DFT results

Formula  Space group  Method  Volume [Å³/atom]
trigonal ScAl3N4  No. 156  DFT (PBE)  11.6